First-principles data

With SevenNet-l3i5 (machine-learned potential), we obtain for Co4In3Sn4Pb in Amm2 a speed of sound (shear waves, polycrystal) of 1.589 km/s and a Debye temperature from elastic wave velocities of 199.9 K. Calculations on a (110)-oriented surface of AuZr8 in No. 139 (film 13.5 angstroms in thickness) with PET-MAD-S 1.6 (machine-learned potential) yield a specific surface energy of 1.87 J/m^2. With PBEsol, we obtain for AlNiRhY2 in No. 44 an electronic density of states near the Fermi level (within about 0.2 eV) of 0.765 states/eV per atom, a G_Hill of 35.33 GPa, a Hill-averaged Young's modulus of 95.53 GPa, a Poisson's ratio νH in the Hill approximation of 0.352, a longitudinal sound speed in the polycrystalline material of 4.901 km/s and a speed of sound (shear waves, polycrystal) of 2.342 km/s. Calculations on the neutral V_Li defect in BaLiP in No. 187 (54-atom supercell, elemental reference states) with PET-OMat-S (machine-learned potential) yield a formation energy of 1.20 eV.